DFT results

compound & space group & theory & calculated energy gap [eV] & experimental value \\
\hline
Ti15WO32 & No. 115 & r²SCANh & 0.00 & - \\
AlTi4N3 & P63/mmc & GGA-PBEsol & 0.00 & band gap = 0 eV (a metal, no gap) \\